Calculated properties

formula	space group	functional	remark	result
La4O4Se3	Amm2	r2SCAN	-	NLO coefficient d_powder 30.8 pm/V; maximum second-order NLO coefficient d for co-polarized fundamental and SH waves 55.1 pm/V; Miller δ 0.135 pm/V
delafossite NbCuN2	-	r2SCAN	without LO-TO splitting	highest Γ-point phonon frequency 777 cm⁻¹